Simulation summary

Calculations on Ni incorporated on the Co sublattice in CoMn$_{3}$V$_{2}$Si$_{2}$ in R3m (sublattice concentration 1/4) with HSE yield a substitutional energy of 0.6 eV.
With r²SCAN, we obtain for Al$_{2}$AgSrSi in Imm2 a lattice parameter a of 4.233 Å, a unit cell dimension b of 4.440 Å, a lattice parameter c of 11.07 Å, a mass density of 4.430 g/cm^3, a ⟨d$_{NN}$⟩ of 2.706 Å and a minimum nearest-neighbour distance of 2.512 Å.
Calculations on RbBS$_{2}$(11$\bar{2}$0) surface in R$\bar{3}$c (7.9 Å thick) with HSE yield a theoretical band gap E$_{g}$ of 3.7 eV.
With DFT-LDA, we obtain for Ta incorporated on the Ti sublattice in a sheet of TiS$_{2}$ (25% Ta-doped) a workfunction of 5.7 eV.
With GGA-PBEsol, we obtain for Si incorporated on the Ga sublattice in θ-Ga$_{2}$Cu (6.25% Si-doped) a D(E) averaged from about 0.4 eV below to about 0.4 eV above E$_{F}$ of 0.267 states/eV per atom.
With DFT-LDA, we obtain for La$_{2}$MgSiO$_{6}$ in I4/m a volume of 11 Å^3/atom.
With r²SCAN, we obtain for a neutral Pd-on-Sc antisite in MgScPdNi in F-43m (32-atom cell, from the pure elements) a ΔE$_{f}$ of 1.0 eV.
Calculations on Si incorporated on the N sublattice in Al$_{2}$NAs in P3m1 (sublattice concentration 1/9) with DFT-LDA yield a D(E) averaged from about 0.4 eV below to about 0.4 eV above E$_{F}$ of 0.126 states/eV per atom.
With HSEsol, we obtain for CrBaO$_{4}$ in Pnma a theoretical smallest valence-to-conduction band gap at the same k-point of 4.506 eV. In experiments on CrBaO4 (Pnma), the band gap is 2.6 eV.
Calculations on AuNiY(001) surface in P2$_{1}$/c (13.7 Å thick) with rVV10 yield a workfunction of 4.1 eV.
With HISS, we obtain for Cr incorporated on the Cu sublattice in CuI$_{2}$O$_{6}$ in P2$_{1}$ (sublattice concentration 1/4) a theoretical energy separation between the highest filled and lowest empty states of 0.944 eV, a net μ$_{spin}$ per cell of 5 Bohr magnetons and a largest atomic spin magnetic moment of 2.615 Bohr magnetons.
With HISS, we obtain for Ga incorporated on the Pt sublattice in fluorite-type Sn$_{2}$Pt (sublattice concentration 1/8) (remark: doubtful) a D(E) averaged from about 0.4 eV below to about 0.4 eV above E$_{F}$ of 0.324 states/eV per atom.
Calculations on Al$_{3}$Co$_{2}$Fe(101) surface in P4/mmm (8.0 Å thick) with PET-OMat-S (machine-learned potential) yield a surface energy of 2.4 J/m².
Calculations on the (11-20) surface of Sc3Zr in P-6m2 (9.8 Å film) with GGA-PBEsol yield a surface energy of 1.4 J/m².
Calculations on the neutral Pt vacancy (site 2 of 4) in Pt$_{7}$ScCa$_{2}$P$_{3}$ in I$\bar{4}$m2 (26-atom simulation cell) with HSE yield a D(E) averaged from about 0.4 eV below to about 0.4 eV above E$_{F}$ of 0.274 states/eV per atom.
With HISS, we obtain for PdZrSc$_{2}$(110) surface in P4/mmm (4.6 Å thick) a theoretical band gap E$_{g}$ of 0.0 eV.
With GGA-PBEsol, we obtain for Mg2GaAl2 in P2/m a minimum nearest-neighbour distance of 2.682 Å.
With GGA-PBEsol, we obtain for RuSn$_{2}$HfBa$_{4}$O$_{12}$ in R$\bar{3}$m a net spin moment of 0.1 μB/atom.
With r²SCAN, we obtain for a neutral La vacancy in La3Y3ScSe8 in R-3m (30-atom cell) a mean radial displacement of the defect's first coordination shell (positive outward) of -0.019 Å and a maximum change in position of a host atom of 0.067 Å.
With r²SCAN, we obtain for Ca incorporated on the Mg sublattice in Zn$_{6}$TiMg in P4/mmm (sublattice concentration 1/4) a lattice parameter a of 3.961 Å, a lattice parameter c of 7.925 Å, an average bond length at the dopant site (12 nearest neighbors) of 2.903 Å and a relative change in mean atomic volume of 2.749 %.
With WC, we obtain for Ru incorporated on the Y sublattice in B1 YN (25% Ru-doped) a net μ$_{spin}$ per cell of 1 Bohr magnetons and a largest atomic spin magnetic moment of 0.609 Bohr magnetons.
Calculations on Cd$_{3}$O$_{2}$Cl$_{2}$(001) surface in P2$_{1}$/c (8.9 Å thick) with PET-MAD-S 1.6 (machine-learned potential) yield a surface energy of 0.7 J/m².
With rVV10, we obtain for Pt incorporated on the Pd sublattice in PdTiTe$_{4}$ in P$\bar{3}$m1 (sublattice concentration 1/4) a substitutional energy of -0.3 eV.
With r²SCAN, we obtain for N incorporated on the O sublattice (2-fold site) in MoMgO$_{4}$ in C2/c (sublattice concentration 1/24) a net μ$_{spin}$ per cell of 1 Bohr magnetons and a largest atomic spin magnetic moment of 0.594 Bohr magnetons.